DFT results

Task: estimate the DFT-r2SCAN result for a neutral W vacancy (site 1 of 2) in W4MoSi10 [Immm] (30-atom cell).
Answer: density of states within about 0.4 eV of the Fermi energy 0.145 states/eV per atom